Simulation summary

Within PBE, trigonal YSc3Al2N6 [P3m1] (P3m1-ordered, unlike-pair fraction 8%) is found to have an energy relative to the P3m1 ordering with 17% unlike pairs of 2.196 meV atom⁻¹.